First-principles data

r²SCAN predicts that TiN (space group Fm-3m) (under a constant hydrostatic tension of 2 GPa, in tension along [111], other stresses relaxed, stress and strain counted from the hydrostatic state) (remark: past the first instability in r2SCAN) has a transverse strain ε_[1-10] under an applied tensile strain of 45% of -3.7 % and a transverse strain ε_[1-10] under an applied tensile strain of 47.5% of -4.0 %.

transition-state theory on ωB97M-V//r²SCAN+rVV10 gives the reaction [C5H9O2]* + MoO2Cl2 → Cl* + [C5H9O2]MoO2Cl at a full inhibitor layer of pivalic acid (bound by tBuCOOH + OH* → C5H9O2* + H2O; 2.8 per nm²) on non-crystalline SiO2 with 4.1 surface OH groups per square nanometer (in-plane cell area 1.45 nm², pressure of the gas 10 Pa) (remark: not checked against measurements; one patch of a glass that a learned potential made; the slab has a lower form; with estimated vibrations) a log k (base 10, k in s⁻¹) for the surface reaction from the adsorbed state at 400 °C of -0.5.